Simulation summary

With MACE-MPA-0+D3(BJ) (machine-learned potential), we obtain for Rh₄As₄Se₃S (Cm) a G_VRH of 74.71 GPa, an isotropic Young's modulus in the Voigt–Reuss–Hill (VRH) scheme of 194.5 GPa, a frequency of the highest optical mode at Γ in the computed cell of 305.7 cm^-1, a ΔH_mix relative to RhAsS (Pmn21) and RhAsSe (Pmn21) of 6.515 meV per atom, a Poisson's ratio (Voigt–Reuss–Hill average) of 0.302 and a polycrystalline P-wave velocity of 5.880 km/s.
Calculations on SrMgAg₂ (R3̄m) with BEEF-vdW yield a formation energy from the elements of -0.26 eV/atom.
With PBEsol+SOC, we obtain for KIrS₂ (P3m1) an electron effective mass of 0.39 mₑ.
With HSE06+BSE, we obtain for davemaoite (CaSiO₃) (Pm3̄m) an index of refraction at 589 nm (excitons included) of 1.927. In the lab, CaSiO3 (wollastonite, triclinic, P-1) shows a refractive index of 1.63 (at 589 nm, mean index).
With PBEsol, we obtain for Rb₂Au₆Se₃S (Cm) a calculated smallest direct gap of 1.343 eV.
Calculations on CaZnGeH (P4/nmm) with r²SCAN yield a V/N of 16.3 Å³/atom.
Calculations on ordered In₀.₈Al₀.₂P (Imm2) with PBEsol yield a compression modulus of 70 GPa.
With AM05+U, we obtain for AuCuIn₂Te₄ (I4̄) a V/N of 31.4 Å³/atom.